| Compound | Space group | Case | Method | Remark | Isotropic ⁷³Ge hyperfine coupling a [MHz] | Axial ⁷³Ge hyperfine coupling b (A∥ = a + 2b) [MHz] |
|---|---|---|---|---|---|---|
| diamond-cubic Ge | Fd-3m | vacancy–N defect pair (V<sub>Ge</sub>–N<sub>Ge</sub>), at the measured lattice, charge -2, spin 1/2, about Cs symmetry, nucleus: Ge with 4 Ge at 2.45 to 2.47 Å, 4.28 Å from the atom with the most spin, mean of 2 alike | DD-PBE0 on HSE06 geometries | probably depends on the cell's size; sensitive to the k-mesh; the isotropic part lacks core polarization | -4.85 | -1.24 |
| rutile GeO<sub>2</sub> | - | substitutional As impurity at the Ge site (As<sub>Ge</sub>), charge 0, spin 1/2, about D2h symmetry, nucleus: Ge with 6 O at 1.86 to 1.91 Å, 3.45 Å from the atom with the most spin, mean of 4 alike | DD-PBE0 on HSE06 geometries | this charge is never the stable one; the isotropic part lacks core polarization | -16.5 | -0.26 |